First-principles data

Task: estimate the r2SCAN+rVV10 result for the added Ni atom (originally bonded to 3 Ni) carrying 3 CO on Ni(111) with an adatom (1.30 nm² cell) (remark: a ligand lies nearer to the terrace than to the adatom; a state may be metastable).
Answer: Bader charge of the Ni atom 0.71 e, total Bader charge of the ligands -1.71 e, outward displacement of the Ni atom 0.14 Å, length of the Ni atom's shortest bond to the surface 2.32 Å and number of the Ni atom's remaining bonds to the surface 3

Task: estimate the r2SCAN+rVV10 result for a Ni interstitial (Ni(i)) in stibnite antimony trisulfide (remark: this charge state isn't settled).
Answer: Bader charge of the Ni atom (defect charge +3) 0.70 e, Bader charge of the Ni atom (defect charge +1) 0.43 e, Bader charge of the Ni atom (defect charge 0) 0.26 e and Bader charge of the Ni atom (defect charge -2) 0.05 e